Computed values

KScO$_2$ (potassium scandium oxide) [P6$_3$/mmc], (11$\bar{2}$0)-oriented surface, 8.0 Å thick film; r2SCAN+D3(BJ); VBM depth below vacuum: 3.59 eV
ScBiTe$_3$ (scandium bismuth telluride), neutral antisite Sc on the Bi sublattice in a sheet, 35 atoms/cell; DFT-LDA (remark: doubtful); VBM depth below vacuum: 6.06 eV
GeP [R3m], sheet, 1 monolayer; r2SCAN meta-GGA; VBM depth below vacuum: 6.01 eV
SrTcO$_3$ (strontium technetium oxide), (110) film, around 10 Å in thickness, indices relative to the ordered structure's axes, outermost O exchanged for Se; HSE06 hybrid DFT; VBM depth below vacuum: 4.90 eV
InGa3Se3S, Zn substituting for Ga (next to 1 In, 1 S and 2 Se) in a sheet, 1 in 12; HISS (remark: doubtful); VBM depth below vacuum: 6.39 eV
LiAuH2 [R-3m], (11-20) surface, 7.8 Å film; rev-vdW-DF2; VBM depth below vacuum: 5.08 eV
CaS$_2$O$_6$ [R3], sheet, 2L; rVV10 (remark: doubtful); VBM depth below vacuum: 8.31 eV
Ca2LaTaO6 [C2/m], (010) surface, 11.7 Å film; r2SCAN+D3(BJ)-ATM; VBM depth below vacuum: 5.60 eV
LuScS$_2$Br$_2$, I-on-Br substitution (next to 2 Lu) in a sheet, 1 of 12 replaced; HSE06 hybrid DFT (remark: doubtful); VBM depth below vacuum: 7.43 eV
K$_2$SbBr$_5$(001) surface [C2], 15.7 Å thick film; DFT-LDA; VBM depth below vacuum: 5.86 eV
Cd$_5$S$_2$Se$_3$(100) surface [C2], 9.5 Å thick film; r2SCAN+rVV10; VBM depth below vacuum: 5.93 eV
HgSnS [P21/m], (010) surface, 6.0 Å film; PBEsol+D3(BJ) (remark: doubtful); VBM depth below vacuum: 4.93 eV
ZrSnO$_4$ (zirconium tin oxide) [C2/c], (010)-oriented surface, 10.6 Å thick film; DFT-LDA; VBM depth below vacuum: 8.00 eV
Rb$_2$Hg$_2$SnI$_4$ (rubidium mercury tin iodide) [I4/mmm], (101)-oriented surface, 6.3 Å thick film; HSE06 hybrid DFT; VBM depth below vacuum: 4.90 eV
MgCd4O5 [I4/m], (001) surface, 6.9 Å film; r2SCAN+D3(BJ); VBM depth below vacuum: 4.98 eV
TlHClBr(010) surface [Cm], 12.5 Å thick film; optB88-vdW; VBM depth below vacuum: 5.91 eV